{"formula": "amorphous InGaZnO₄", "case": "O atom (bonded to 2 Ga and 1 Zn; 2.86 Å from the defect) at interstitial H (charge -1; as H on metal; nearest metals In at 1.8 Å, In at 2.0 Å, Ga at 2.7 Å, Zn at 2.7 Å and Zn at 3.0 Å)", "xc": "r²SCAN", "remark": "such values missed their lab check; a learned potential made the glass; usually not the lowest form at this charge; includes a lasting rearrangement of the glass", "¹⁷O C_Q [MHz]": 4.26, "electric field gradient asymmetry parameter": 0.36}